DFT results

[r²SCAN+U] triclinic Cs₁₂Ba₆MnMo₁₁O₄₈ (P1, No. 1): ΔEf = -2.37 eV atom⁻¹
[r²SCAN+rVV10] trigonal Bi (P3̄c1, No. 165): ΔEf = 0.08 eV atom⁻¹